Calculated properties

| crystal | space group | theory | result |
|---|---|---|---|
| cubic antiperovskite K$_{3}$OBr | - | DFT-PBEsol | harmonic mean of the directional hole effective masses 1.164 m₀; isotropic shear modulus μ (Hill approximation) 14.03 GPa; Young's modulus (Voigt–Reuss–Hill average) 34.69 GPa; elastic modulus C$_{11}$ 49.24 GPa; elastic modulus C$_{12}$ 8.22 GPa |
| Na2CdGeSeS3 | No. 8 | DFT-r2SCAN | harmonic mean of the directional hole effective masses 0.993 m₀; isotropic shear modulus μ (Hill approximation) 11.48 GPa; Young's modulus (Voigt–Reuss–Hill average) 30.70 GPa; ω$_{max}$(Γ) of the simulation cell 384.6 1/cm; ΔH$_{mix}$ relative to Na$_{2}$CdGeSe$_{4}$ (I$\bar{4}$2m) and Na$_{2}$CdGeS$_{4}$ (I$\bar{4}$2m) 2.982 meV atom⁻¹; ν$_{VRH}$ 0.337 |
| CdZn$_{2}$SSe$_{2}$ | Cm | r2SCAN+D3(BJ)-ATM | harmonic mean of the directional hole effective masses 0.328 m₀ |
| BeCd$_{2}$Hg$_{2}$Te$_{5}$ | P1 | mBJ | harmonic mean of the directional hole effective masses 0.253 m₀ |